[r²SCAN] HCl-treated Si(110) (starting termination of one H per top Si, uptake of 3.2 HCl per nm²), recoil ejection of SiHCl2 from the surface, SiHCl2 group with 1 Si–Si back-bond and its Si at 1.43 Å below the outermost atom, launched as a whole along the outward normal, 1.25 nm² surface cell, T = 0 K: length of its Si-Si bond to the surface (before the kick) = 2.34 Å, length of the group's internal Si-H bond before the kick = 1.47 Å, mean r(Si-Cl) in the group before the kick = 2.05 Å, Q_Bader(group) before recoil = -0.22 e